Computed values

At the DFT (r2SCAN) level, BaGeO₉Si₃ in P-6c2 shows a mean phonon frequency (Ba) of 88 cm-1, a mean phonon frequency (Ge) of 291 cm-1, a mean phonon frequency (Si) of 599 cm-1 and a mean phonon frequency (O) of 524 cm-1. At the r2SCAN+rVV10 level, cupric triflate (CuC₂S₂O₆F₆) in P-1 shows a nearest neighbours (C–F) of 1.33 Å, a nearest neighbours (S–O) of 1.44 Å and a nearest neighbours (Cu–O) of 1.96 Å. At the DFT (r2SCAN) level, K₃NpO₆ in P2₁/c (at 300 kelvin) shows a lattice thermal conductivity of 1.3 W/(m K), an isotopically pure lattice thermal conductivity of 1.3 W/(m K), a lattice thermal conductivity in 100 nm grains of 1.1 W/(m K), a lattice thermal diffusivity of 0.64 mm²/s, an isochoric heat capacity of 2.04 MJ/(m³ K) and a heat capacity weighted anharmonic linewidth percent of frequency of 5.8. According to r2SCAN with spin–orbit coupling, BaCuTe₃Y in Cmcm (remark: The undoped crystal's own electrons and holes change the coefficient by 10 μV/K or more up to 10¹⁸ per cm³ at 600 K and up to 10¹⁹ at 900 K, and the second set's often at heavier doping and lower temperature too. Those values hang on the gap, and on giving electrons and holes the same relaxation time. r2SCAN usually makes a gap too narrow. HSE06 gives these bands a gap of 0.90 eV) has a undoped Seebeck coefficient with scattering by density of states (300 K) of 330 μV/K, a undoped Seebeck coefficient with scattering by density of states (600 K) of 40 μV/K and a undoped Seebeck coefficient with scattering by density of states (900 K) of -47 μV/K. At the DFT (r2SCAN) level, ζ-Fe2N-type vanadium hemicarbide (at 300 kelvin) (remark: metallic, and in good metals electrons carry most of the heat; the lattice part leaves out scattering by electrons, so may be too high) shows an electronic thermal conductivity by Wiedemann Franz at 300 K of 15 W/(m K), a lattice thermal conductivity of 52 W/(m K), an isotopically pure lattice thermal conductivity of 52 W/(m K), a lattice thermal conductivity in 100 nm grains of 27 W/(m K), a lattice thermal diffusivity of 19 mm²/s, an isochoric heat capacity of 2.82 MJ/(m³ K) and a heat capacity weighted anharmonic linewidth percent of frequency of 0.17. At the DFT (r2SCAN) level, LaNPRu₂ in Cmcm shows a plasma energy (a) of 3.0 eV, a plasma energy (b) of 4.0 eV and a plasma energy (c) of 4.0 eV. At the DFT (r2SCAN) level, Ge₃Pr₂Zn₆ in P-62m shows a vibrational free energy (50 K) of 25 meV/atom, a vibrational free energy (100 K) of 20 meV/atom, a vibrational free energy (200 K) of -3 meV/atom, a vibrational free energy (298 K) of -37 meV/atom, a vibrational free energy (600 K) of -185 meV/atom and a vibrational free energy (1000 K) of -442 meV/atom. At the r2SCAN with spin–orbit coupling level, mobile holes (h⁺) in magnesium metasilicate post-perovskite in Cmcm shows a Seebeck coefficient at 900 K (doping 1e+18 per cm³) of 905 μV/K, a Seebeck coefficient at 900 K (doping 1e+19 per cm³) of 707 μV/K, a Seebeck coefficient at 900 K (doping 1e+20 per cm³) of 509 μV/K and a Seebeck coefficient at 900 K (doping 1e+21 per cm³) of 311 μV/K.